DFT results

Task: estimate the WC result for Cs2CdGeCl6 (Fm-3m).
Answer: formation energy -1.6 eV per atom

Q: What does HSE06 give for InAl$_{3}$SbAs$_{3}$ (P3m1) (+3% isotropic strain within the (10$\bar{1}$0) plane)?
A: The calculated bandgap is 0.7 eV.

Task: estimate the LDA result for Co$_{3}$Cu (P4/mmm).
Answer: volume 10 A^3/atom

Q: What does WC give for tetragonal diplatinum silicide (-2.4% isotropic strain within the (100) plane)?
A: The electronic DOS in a window of about ±0.2 eV centered on the Fermi energy is 0.301 states/eV per atom and the ⟨v$_{F}$⟩ is 8.631 10⁵ m/s.